Calculated properties

Within r2SCAN, SnSiO$_4$ in Cc, #9 (+1.2% [010] uniaxial strain) (remark: doubtful) is found to have a hole eff. mass (directional harmonic avg.) of 3.736 m₀. InNO3 in R3m was studied in PBE, where its hole eff. mass (directional harmonic avg.) equals 1.697 m₀, its G$_H$ equals 4.18 GPa, its VRH Young's modulus equals 11.52 GPa, its maximum phonon frequency at Γ (simulation cell) equals 1284 1/cm, its VRH Poisson's ratio equals 0.378 and its longitudinal wave speed c$_L$ in a polycrystal equals 2.546 km/s. Within r2SCAN, W$_2$TeO$_9$ in Cmmm, #65 (remark: doubtful) is found to have a hole eff. mass (directional harmonic avg.) of 1.700 m₀. ZrSi$_3$O$_8$ in C2, #5 was studied in PBE (remark: doubtful), where its hole eff. mass (directional harmonic avg.) equals 3.903 m₀. Within PBEsol, LiAgS in F-43m is found to have a hole eff. mass (directional harmonic avg.) of 0.255 m₀, a G$_H$ of 22.76 GPa, a VRH Young's modulus of 60.78 GPa, a C$_{11}$ of 89.60 GPa and a C$_{12}$ of 47.44 GPa. Within PBEsol, CdZnSe$_2$ in P3m1, #156 is found to have a hole eff. mass (directional harmonic avg.) of 0.190 m₀. Sr$_2$HfTiO$_6$ in I4/m, #87 was studied in PBE (remark: doubtful), where its hole eff. mass (directional harmonic avg.) equals 1.800 m₀. Within PBE, Al$_3$GaSb$_2$As$_2$ in Cmm2, #35 is found to have a hole eff. mass (directional harmonic avg.) of 0.174 m₀. As measured, unstrained SiC (3C, F-43m) has a hole mass of 0.45 m_e. Within GLLB-SC, 3C-SiC in F-43m, #216 (-1.5% isotropic strain within the (111) plane) is found to have a hole eff. mass (directional harmonic avg.) of 0.510 m₀. Within PBE, K2SeO in P63mc is found to have a hole eff. mass (directional harmonic avg.) of 1.297 m₀. Ge4SSe2Te in Pm (-2% uniaxial strain along [010]) was studied in LDA, where its hole eff. mass (directional harmonic avg.) equals 0.693 m₀. Within PBEsol, CsScCl$_4$ in R-3m, #166 is found to have a hole eff. mass (directional harmonic avg.) of 1.028 m₀.